Simulation summary

Q: What does r²SCAN+rVV10 give for lutetium-doped ZrO2, monoclinic P21/c polymorph, 18.8% cation-site substitution, 4.69% of O sites vacant as compensation (fully relaxed, single Zr26Lu6O61 SQS) (remark: not checked against measurements; the monoclinic phase is strongly distorted)?
A: The smallest pseudocubic lattice constant is 5.187 angstrom, the intermediate pseudo-cubic cell parameter is 5.188 angstrom and the pseudocubic long-axis length is 5.325 angstrom.